Calculated properties

BiLaPd2SbSc in P-4m2, temperature: 300, bands: hse06; derived from Boltzmann transport at a constant relaxation time (r2SCAN's bands fitted to HSE06's, with spin-orbit coupling), and from Boltzmann transport with scattering in proportion to the density of states (r2SCAN's bands fitted to HSE06's, with spin-orbit coupling); Seebeck coefficient without doping at 300 K on which both models agree: 27 μV/K
Hf2NiS4 in C2/m; derived from Boltzmann transport at a constant relaxation time (r2SCAN's bands fitted to HSE06's, with spin-orbit coupling), and from Boltzmann transport with scattering in proportion to the density of states (r2SCAN's bands fitted to HSE06's, with spin-orbit coupling); Seebeck coefficient without doping at 300 K on which both models agree: 0.0 μV/K